MACE-MPA-0 (machine-learned potential) run on KNaLa2Sn4O12 (I4/mmm) (remark: doubtful: the cell and its end members may not have kept one structure) finished: mixing energy relative to KLaSn2O6 and NaLaSn2O6 in the P4/mmm structure = 1.553 meV per atom